| crystal | symmetry | system | method | remark | result |
|---|---|---|---|---|---|
| FeIrPt6 | I4/mmm | +2% biaxial strain in the (001) plane | WC | - | net magnetic moment μ 0.55 Bohr magnetons per atom |
| SrMoFeP$_{2}$ | I-4m2, #119 | all spins aligned parallel | HISS | - | net magnetic moment μ 0.57 Bohr magnetons per atom |
| orthorhombic SrCuO$_{2}$ | - | - | HSE06 hybrid DFT | - | largest atomic spin magnetic moment 0.747 μ_B |
| InGa2Al2P5 | I-4m2 | -4.5% biaxial strain in the (001) plane | GFN1-xTB (tight binding) | - | average volume per atom 21.6 Å³ per atom |
| SnH7N3O3 | P21/c | - | rVV10 | - | incompressibility 14 GPa |
| Co$_{2}$AlGe | Fm-3m, #225 | - | PET-OMat-S (machine-learned potential) | - | modulus of rigidity (Hill average) 62.37 GPa; VRH Young's modulus 165.7 GPa; second-order elastic constant C$_{11}$ 215.2 GPa; second-order elastic constant C$_{12}$ 133.0 GPa; second-order elastic constant C$_{44}$ 82.48 GPa; isotropic Poisson ratio (VRH) 0.328 |
| Na$_{2}$LaYS$_{4}$ | P2/m, #10 | - | HSE06 hybrid DFT | - | calculated E$_{g}$ (direct) 3.356 eV |
| CuPS3 | P42/mnm | at 1 GPa | GAM | doubtful: the result may have an error that comes from the set-up or the analysis | m$_{e}$* 2.19 m0 |